First-principles data

compound; space group; system; theory; electronic DOS in a window of about ±0.2 eV centered on the Fermi energy [states/eV per atom]
Y2Pt4InGa; P-3m1; -; OFR2; 0.514
trigonal AlNiRu; P3m1; lattice fixed to that of CoNiAl; vdW-DF-cx; 0.977